[r²SCAN] Rb4AlIn2GaAs4O2 (P1): mixing energy relative to Rb2InGaAs2O and Rb2AlInAs2O in the Cm structure = 0.776 meV atom⁻¹
[PET-MAD-S 1.6 (machine-learned potential)] V3Rh2Pt (P4/mmm): lowest q = 0 optical phonon frequency ν_opt (minus sign if imaginary) = 75.41 cm⁻¹
[PET-MAD-S 1.6 (machine-learned potential)] Mg2Pt9Sn (P4/mmm), neutral missing platinum atom (site 1 of 4), 24-atom cell, from the pure elements: formation energy E_f = 0.76 eV
[HSE] silver indium diselenide (R-3m), strontium substituting for indium, 1 in 7: calculated largest energy gap near the Fermi level = 0.637 eV, calculated energy gap between occupied and unoccupied states = 0.000 eV; vs experimental value: undoped AgInSe2 (I-42d): band gap = 1.2 eV